Calculated properties

Calculations on VMgO₃ (Cmcm, No. 63) with r²SCAN+U and HSE06 yield an electronic part of the relative permittivity (εel) of 2.99, an ε0 − ε∞ of 2.96, a refractive index (RI) of 1.73, a birefringence Δn of 0.147, a sub-gap reflectivity R of 0.071 and an electronic polarizability of 6.61 Å³ per formula unit. With r²SCAN+U and HSE06, we obtain for FeNaK₂O₃ (Cmme, No. 67) an electronic part of the relative permittivity (εel) of 3.00, a refractive index (RI) of 1.73, a birefringence Δn of 0.048, a sub-gap reflectivity R of 0.072, an electronic polarizability of 10.9 Å³ per formula unit and a highest longitudinal-optic (LO) polar mode frequency of 734 cm⁻¹. With HSE, we obtain for KCa₂(HPO₄)(H₂PO₄)₃·2H₂O (P1, No. 1) an electronic part of the relative permittivity (εel) of 2.33, a refractive index (RI) of 1.53, a birefringence Δn of 0.022, a sub-gap reflectivity R of 0.043 and an electronic polarizability of 27.9 Å³ per formula unit. In the lab, H7KCa2(PO4)4(H2O)2 (phase not stated) shows a refractive index of 1.545 (at 589 nm, greatest principal value). With HSE, we obtain for V₄Y₃LaO₁₆ (C222, No. 21) an electronic part of the relative permittivity (εel) of 3.76, a refractive index (RI) of 1.94, a birefringence Δn of 0.182, a sub-gap reflectivity R of 0.102 and an electronic polarizability of 37.8 Å³ per formula unit.